Simulation summary

Be-alloyed rock-salt MgO containing 2 Be in place of Mg per 16 formula units, one quasi-random cell, (111) film clamped to the lattice of TiN, space group P1, pseudocubic axes a ≤ b ≤ c by PBEsol (remark: not checked against measurements; includes local shifts around the defects) => polar displacement parallel to a averaged over magnesium sites 0.027 Å, average Mg polar off-centering along b 0.027 Å, site-averaged Mg polar displacement δ$_{c}$ 0.013 Å, ionic polarisation (point-charge model, formal valences) 19.5 μC/cm2